DFT results

Al$_2$Pt$_2$La in No. 139; PBEsol; formation energy -1.1 eV per atom
Ag$_5$Co in No. 65; r2SCAN (remark: not the ground state); lowest optical phonon at the zone centre (negative if imaginary) 80.90 cm⁻¹
NiPd$_2$ in No. 139, ε_[001] = +3%, uniaxial; PBEsol; lowest optical phonon at the zone centre (negative if imaginary) 123.7 cm⁻¹
Cd$_2$MgSTe$_2$ in No. 8; SCAN+rVV10; calculated smallest direct gap 1.409 eV
W$_2$TaB$_6$ in No. 166, ε_[11$\bar{2}$0] = -1.5%, uniaxial; r2SCAN+SOC; density of states within about 0.2 eV of the Fermi level 0.290 states/eV per atom; energy relative to the unstrained cell 3.150 meV/atom; uniaxial stress, positive in tension -7.684 GPa
NiRhTi$_6$ in No. 200; MACE-MPA-0 (machine-learned potential); lowest optical phonon at the zone centre (negative if imaginary) 112.6 cm⁻¹
AgPtMo$_2$ in No. 25; r2SCAN; volume 16 Å³ per atom
Al2Te3 in P3m1; LDA+SOC; calculated smallest direct gap 0.939 eV; vs experiment: Al2Te3 (wurtzite, P63mc): optical gap = 2.2 eV (300 K)
Al$_4$NbLu in No. 216; PBEsol (remark: without LO-TO splitting); highest zone-center phonon 499 cm⁻¹
InAl$_3$Se$_8$ in No. 8; rVV10; volume 24 Å³ per atom
ZrHfGe$_2$O$_8$ in No. 119; r2SCAN; electron effective mass 0.53 electron masses
GaZnMo4C2 in P-6m2, no. 187; r2SCAN; lattice constant a 3.040 Å; lattice constant c 13.19 Å; density 8.545 g/cm³; mean distance to the nearest neighbour 2.268 Å
PbZnBeSiAs$_4$ in No. 82; MACE-MPA-0 (machine-learned potential); shear modulus (Hill average) 23.87 GPa; Young's modulus (Hill average) 63.67 GPa; elastic constant C11 83.12 GPa; elastic constant C12 52.87 GPa; elastic constant C13 52.37 GPa; elastic constant C33 92.98 GPa
ZnCdTe2 in Pmc21; LDA; volume 30 Å³ per atom
scandium(III) oxide in No. 167; HSE06; calculated band gap 6.0 eV; vs experiment: Sc2O3 (Ia-3): band gap = 6.0 eV (approximate)
Bi$_4$SnSe$_7$ in No. 164; TASK; electron effective mass 0.22 electron masses